Calculated properties

* C17H14ClNO (P2_1, #4): r2SCAN+rVV10 shifted to the HSE06 gap absorption threshold for vertical transitions at α = 1 μm⁻¹ 4.33 eV, theoretical onset–gap separation (E_onset − E_gap) 0.08 eV, absorption threshold for vertical transitions at α = 10 μm⁻¹ 4.47 eV, direct contribution to the absorption coefficient at 589 nm 0.00 per μm, photovoltaic efficiency limit of a 0.5 μm film from direct optical transitions 0.0 %
* Ba4PdIn (P2_1/m, #11): r²SCAN minimum Ba–Pd interatomic distance 3.16 Å, minimum Ba–In interatomic distance 3.41 Å
* C20H28NiS6 (P-1, #2): r2SCAN+rVV10 minimum C–H interatomic distance 1.09 Å, d_NN(C–C) 1.38 Å, minimum C–S interatomic distance 1.69 Å, minimum Ni–S interatomic distance 2.12 Å
* Ba3ZnIn2 (Cmmm, #65): r²SCAN intensity reflection coefficient at 450 nm 63 %, intensity reflection coefficient at 550 nm 64 %, intensity reflection coefficient at 633 nm 63 %, intensity reflection coefficient at 650 nm 62 %
* HfRu5Al4 (P4/mmm, #123): r²SCAN compression modulus 216 GPa
* Cu2MnBr6 (C2/c, #15): r2SCAN+U+rVV10 ⟨μ_spin(Cu)⟩ including induced moments 1 μ_B, ⟨μ_spin(Mn)⟩ including induced moments 5 μ_B
* Sr3Mg2Cu2P4 (P-3m1, #164): r²SCAN 11 component of the elastic stiffness tensor in Voigt notation 140 GPa, 12 component of the elastic stiffness tensor in Voigt notation 37.3 GPa, 13 component of the elastic stiffness tensor in Voigt notation 31.5 GPa, 33 component of the elastic stiffness tensor in Voigt notation 110 GPa, 44 component of the elastic stiffness tensor in Voigt notation 46.5 GPa, 14 component of the elastic stiffness tensor in Voigt notation 2.5 GPa
* La2AuGa7 (P4mm, #99): r²SCAN compression modulus 80 GPa
* Mg4Ag5Au (C2/m, #12): r²SCAN (remark: metallic, and in good metals electrons carry most of the heat) Pugh ratio (K/G) 3.11, compressional wave velocity 3.83 km s⁻¹, transverse speed of sound 1.82 km s⁻¹, Debye velocity 2.04 km s⁻¹, θ_D 233 K, minimum lattice thermal conductivity κ_min 0.61 W/(m K)
* CaAu2In2 (P2_1/m, #11): r²SCAN unscreened free-electron (Drude) plasma energy 4.28 eV, lowest bare plasma energy over all polarisations 3.28 eV, lowest volume plasmon energy E_p 10.55 eV, plasmonic figure of merit −ε′/ε″ at 633 nm 0.47, solar-weighted absorptance of an optically thick sample 35 %, daylight transmittance of a 10 nm film 21 %
* Sc2Ru3Si (P63/mmc): r²SCAN magnitude of the Ru quadrupole coupling constant 103 MHz, highest Ru NQR frequency 28.8 MHz, electric field gradient V_zz at Si -3.11 ×10²¹ V/m², electric field gradient asymmetry η at the silicon nucleus 0.00
* Hf2PdP2 (P6_3/mmc, #194): r²SCAN intensity reflection coefficient at 450 nm 49 %, intensity reflection coefficient at 550 nm 49 %, intensity reflection coefficient at 633 nm 51 %, intensity reflection coefficient at 650 nm 51 %